Within r2SCAN+rVV10, a free-standing (-101) film of 8 cation layers cut from monoclinic (P21/c) ZrO2 (bare) (remark: not checked against measurements; the k-mesh can miss a band edge) is found to have an electron affinity (from the bulk band edge, mean of both faces) of 2.53 eV. Within HSE06 on r2SCAN+rVV10 geometries, a free-standing (110) film of 8 cation layers cut from anatase (I41/amd) TiO2 (bare) (remark: not checked against measurements; the k-mesh can miss a band edge) is found to have an electron affinity (from the bulk band edge, mean of both faces) of 4.24 eV.